We ran r2SCAN on Rh3Zn2Ge2 (space group R-3m) and found that its real part of the dielectric function at 633 nm is -2.4 and its absorptive part ε2 of the complex permittivity for 633 nm light is 20.

When K3PtP2 (space group C2/c) is calculated with r2SCAN+rVV10, the real part of the dielectric function at 633 nm is 5.5 and the absorptive part ε2 of the complex permittivity for 633 nm light is 5.2.